Simulation summary

At the r2SCAN+rVV10 level, SbSF (space group Pna21) shows a net moment of 0.0 μB per atom.
At the r2SCAN+rVV10 level, LaBi14TcO8Se16 (space group P4mm) (remark: the magnetic order is undecided) shows a net moment of 0.1 μB per atom.
At the r²SCAN level, VMn2Au (space group P4/mmm) shows a net moment of 0.0 μB per atom.
According to r²SCAN, K2CeY2Zr2O10 (space group I4/mmm) has a net moment of 0.0 μB per atom.
At the r2SCAN+rVV10 level, CsTa3W4SnSb2 (space group C2/m) shows a net moment of 0.0 μB per atom.
According to r²SCAN, Rb6K12Tm5AuV12O48 (space group C2/m) (remark: 4f moments left out) has a net moment of 0.0 μB per atom.
According to r²SCAN, Mn2As2O7 (space group C2) has a net moment of 0.0 μB per atom.
According to r2SCANh, Y4Ta12O35Se (space group Cm) has a net moment of 0.0 μB per atom.
At the HSE level, VB2O4 (space group C2/c) shows a net moment of 0.0 μB per atom.
At the r2SCAN+rVV10 level, CNS2F5 (space group P-1) shows a net moment of 0.0 μB per atom.
At the HSE level, BeSiAs2 (space group P21) shows a net moment of 0.0 μB per atom.
At the r2SCAN+rVV10 level, GaAlAs2O8 (space group P-1) shows a net moment of 0.0 μB per atom.
According to r2SCANh, CuIn15WSi7O40 (space group Pm) has a net moment of 0.0 μB per atom.
According to r²SCAN, Cu3HfSe4 (space group P-43m) has a net moment of 0.0 μB per atom.
At the r2SCAN+rVV10 level, CdP6ON10 (space group C2/m) shows a net moment of 0.0 μB per atom.
At the r²SCAN level, NbIr3 (space group Pm-3m) shows a net moment of 0.0 μB per atom.
According to r²SCAN, CoNi5 (space group P4/mmm) has a net moment of 0.9 μB per atom.
According to r²SCAN, IrOs2O6 (space group Pbcn) has a net moment of 0.0 μB per atom.
According to r²SCAN, MgGe3O7 (space group P-1) has a net moment of 0.0 μB per atom.
According to r²SCAN, LiZn4AuSi4F30 (space group P-1) has a net moment of 0.0 μB per atom.
At the r²SCAN level, Ta2SiC3 (space group P-3m1) shows a net moment of 0.0 μB per atom.
According to r²SCAN, Ti9W11N20 (space group Pm) has a net moment of 0.0 μB per atom.
According to r2SCAN+rVV10, LiPtIn2 (space group Fm-3m) has a net moment of 0.0 μB per atom.
According to r2SCAN+rVV10, NaBeP (space group P63/mmc) has a net moment of 0.0 μB per atom.
At the r2SCAN+rVV10 level, Ca3GeSe2S2 (space group P31) shows a net moment of 0.0 μB per atom.
According to r2SCAN+U, CaY6Mn5O18 (space group P1) has a net moment of 0.6 μB per atom.
At the r2SCAN+rVV10 level, TaVO4 (space group I41md) shows a net moment of 0.3 μB per atom.
According to r²SCAN, ScAsTe (space group P213) has a net moment of 0.0 μB per atom.
At the r2SCAN+U level, tetracalcium aluminoferrite (space group Pmc21) shows a net moment of 0.0 μB per atom.
According to r²SCAN, Ti2TaNbRe2Au2 (space group Pmma) has a net moment of 0.0 μB per atom.
At the r²SCAN level, Zr2N2Po (space group P42/nmc) shows a net moment of 0.0 μB per atom.
At the r²SCAN level, ditungsten boride (space group I4/m) shows a net moment of 0.0 μB per atom.